First-principles data

K2 O7 Sb2 Sr1 in I4/mmm by optB88-vdW => VRH shear modulus G 51.55 GPa, E_VRH 129.3 GPa, elastic modulus C11 208.1 GPa, elastic modulus C12 39.75 GPa, elastic modulus C13 40.87 GPa, elastic modulus C33 142.3 GPa
NiAs-type niobium monosulfide in P6_3/mmc by PET-OMat-S (machine-learned potential) => VRH shear modulus G 100.4 GPa, E_VRH 252.2 GPa, elastic modulus C11 260.2 GPa, elastic modulus C12 112.5 GPa, elastic modulus C13 125.8 GPa, elastic modulus C33 308.9 GPa
Al1 Ti1 Zn1 in P6_3/mmc by MACE-MPA-0 (machine-learned potential) => VRH shear modulus G 90.86 GPa, E_VRH 216.4 GPa, elastic modulus C11 253.2 GPa, elastic modulus C12 54.78 GPa, elastic modulus C13 66.66 GPa, elastic modulus C33 177.2 GPa
Mn2 Ni3 Pt2 Ru3 in P4/mmm by PET-OMat-S (machine-learned potential) => VRH shear modulus G 85.27 GPa, E_VRH 225.9 GPa, elastic modulus C11 333.6 GPa, elastic modulus C12 120.9 GPa, elastic modulus C13 188.5 GPa, elastic modulus C33 267.9 GPa
Al1 Na1 Te2 in I-42d by PET-OMat-S (machine-learned potential) (remark: doubtful: it relaxed to a cell whose proportions differ from the given one's by over 8%) => VRH shear modulus G 7.69 GPa, E_VRH 20.66 GPa, elastic modulus C11 41.53 GPa, elastic modulus C12 17.92 GPa, elastic modulus C13 19.51 GPa, elastic modulus C33 19.66 GPa
Hf6 Zn7 in R-3m by MACE-MPA-0 (machine-learned potential) => VRH shear modulus G 50.05 GPa, E_VRH 129.7 GPa, elastic modulus C11 175.5 GPa, elastic modulus C12 70.96 GPa, elastic modulus C13 74.06 GPa, elastic modulus C33 162.9 GPa
Ag1 Bi1 Ca2 S4 in P2/m, in the Ca2AgBiSe4 lattice by r2SCAN => VRH shear modulus G 16.57 GPa, E_VRH 43.14 GPa, ν_VRH 0.301, isotropic aggregate V_P 3.720 km s⁻¹, S-wave velocity of the polycrystalline material 1.983 km s⁻¹
Ag1 Co1 Cu1 Sn1 in Pmmm by PET-OMat-S (machine-learned potential) => VRH shear modulus G 34.69 GPa, E_VRH 94.61 GPa, ν_VRH 0.363, isotropic aggregate V_P 4.130 km s⁻¹, S-wave velocity of the polycrystalline material 1.913 km s⁻¹, elastic-constant Debye temperature T_D 258.5 K
Ir5 Ni7 in P3m1 by SevenNet-0 (machine-learned potential) => VRH shear modulus G 71.65 GPa, E_VRH 197.2 GPa, elastic modulus C11 396.1 GPa, elastic modulus C12 261.4 GPa, elastic modulus C13 175.8 GPa, elastic modulus C33 376.2 GPa
Ru6Ge2Si in P-62m by PET-OMat-S (machine-learned potential) => VRH shear modulus G 69.75 GPa, E_VRH 190.5 GPa, elastic modulus C11 334.7 GPa, elastic modulus C12 264.6 GPa, elastic modulus C13 136.9 GPa, elastic modulus C33 386.1 GPa
ScSF in P4/nmm by r2SCAN => VRH shear modulus G 64.34 GPa, E_VRH 165.3 GPa, elastic modulus C11 205.6 GPa, elastic modulus C12 97.53 GPa, elastic modulus C13 83.84 GPa
CoPSe (cobalt phosphoselenide) in P2_13 by PBEsol => VRH shear modulus G 120.1 GPa, E_VRH 288.2 GPa, elastic modulus C11 370.0 GPa, elastic modulus C12 54.90 GPa, elastic modulus C44 100.1 GPa